We ran r2SCAN+rVV10 on the CO2 adsorption complex on an isolated two-dimensional WS2 single layer (non-dissociative adsorption, θ = 0.72 nm⁻²) and found that its shortest nonbonded distance from C of the adsorbed species to S of the substrate surface is 3.42 angstrom and its largest C-O bond length change upon adsorption is 0.001 angstrom.